First-principles data

DFT-PBEsol predicts that Al3GaS6 in Cm has a cell volume per atom of 23.7 Å³/atom. DFT (r2SCAN) predicts that a Ni-on-Zr substitution in zircon (ZrSiO$_4$) (1/6 substitution) has a unit-cell parameter a of 6.596 Å, a cell parameter along the c axis of 6.001 Å, an average nearest-neighbor distance at the 8-coordinate dopant site of 2.220 Å and a ΔV$_{atom}$/V$_{atom}$ of -0.733 %. DFT (LDA) predicts that CrTaC$_2$ (110) in P4/mmm, No. 123 (8.6 Å thick film) (remark: doubtful: it includes the strain energy of another functional's geometry) has a surface energy per unit area of 1.66 J m⁻². hybrid DFT (HSE06) predicts that ScIn$_3$GaN$_5$ (100) in Imm2, No. 44 (3.4 Å thick film) (remark: doubtful: the cells may differ in a second way, such as a distortion that only some of them made, so their differences needn't come from the stated change) has a computed direct band gap of 2.046 eV. DFT (LDA) gives an I-on-Br substitution in WCl$_3$Br in C2/m, No. 12 (1/6 substitution) a computed largest spacing between adjacent energy levels near the Fermi level of 0.736 eV and a computed energy of the lowest unoccupied state relative to the highest occupied state of 0.000 eV. hybrid DFT (HSE06) gives a neutral Ir monovacancy in Y$_2$IrRh in P4/mmm, No. 123 (supercell of 32 atoms) a DOS within ~0.4 eV of E$_F$ of 0.388 states/eV per atom. GW (G0W0@PBE) gives CaBiO$_2$Cl (001) in P2$_1$/m, No. 11 (14.9 Å thick film) (remark: doubtful) a computed direct band gap of 5.171 eV. hybrid DFT (HSE06) predicts that La$_2$AgCu (110) in Pmc2$_1$, No. 26 (11.0 Å thick film) has a WF of 3.66 eV. DFT (r2SCAN) predicts that a neutral B interstitial in Rh$_7$Ga in Fm$\bar{3}$m, No. 225 (supercell of 32 atoms) (remark: doubtful: the average over energy may be far from the value at the Fermi level itself, and can even change the other way) has a DOS within ~0.4 eV of E$_F$ of 0.950 states/eV per atom. DFT-PBEsol predicts that a Sr-on-Ti substitution in MoSi2-type Ti$_2$Pd (1/18 substitution) has a substitution energy of 3.11 eV. EAM (force field) gives AgAl6 in I4/mmm (remark: without LO-TO splitting) a highest Γ-point phonon frequency of 282 cm-1. MACE-MPA-0 (machine-learned potential) predicts that a Mn-on-Fe substitution in FePt$_3$ in P4/mmm, No. 123 (1/8 substitution) has a substitution energy of -0.64 eV. rVV10 gives an ultrathin sheet of LuSbI$_6$ in C2, No. 5 (2-layer) an ionisation energy of 6.25 eV. DFT (r2SCAN) predicts that a Cu-on-Co substitution in ErCoIn$_5$ in P4/mmm, No. 123 (1/4 substitution) has a highest spin magnetic moment among all atomic sites of 2.697 μB. hybrid DFT (HSE06) predicts that Sc substituting for Y in YVO4 in I41/amd (1 in 6) has a substitution energy of 1.17 eV. hybrid DFT (HSE06) predicts that WB$_2$ in R$\bar{3}$m, No. 166 has a DOS within ~0.4 eV of E$_F$ of 0.123 states/eV per atom. DFT-PBEsol gives ScAl$_3$N$_4$ in P$\bar{4}$3m, No. 215 a computed E$_g$ of 3.18 eV. hybrid DFT (HSE06) predicts that a neutral Pt vacancy (site 1 of 5) in Mg3Pt12Ag in P4/mmm (32-atom cell) has a DOS within ~0.4 eV of E$_F$ of 0.604 states/eV per atom. DFT-PBEsol gives MgRuO4 in I41/a (remark: doubtful) a ΔE$_f$ of -1.38 eV/atom. MVS predicts that a neutral Fe-on-Ir antisite (site 3 of 7) in Fe3Ir13 in Amm2 (32-atom cell) has a DOS within ~0.4 eV of E$_F$ of 0.824 states/eV per atom, a spin polarisation near the Fermi level of -7.82 %, a total spin magnetic moment of the cell of 26.28 μB and a highest spin magnetic moment among all atomic sites of 3.346 μB. r2SCAN+SOC predicts that Sc3SiTe2 in C2/m (remark: doubtful: it includes the strain energy of another functional's geometry) has a ΔE$_f$ of -1.21 eV/atom. DFT (r2SCAN) predicts that cubic Br6 Cs2 U1 in Fm3̄m, cubic has a highest spin magnetic moment among all atomic sites of 2.128 μB. hybrid DFT (HSE06) predicts that an In-on-Nb substitution (5-fold site) in Ba$_2$Nb$_5$O$_9$ in P4/mmm, No. 123 (1/10 substitution) has a DOS within ~0.4 eV of E$_F$ of 0.159 states/eV per atom. DFT-PBEsol gives La$_2$Rh$_5$B$_4$ in Fmmm, No. 69 a DOS within ~0.4 eV of E$_F$ of 0.344 states/eV per atom.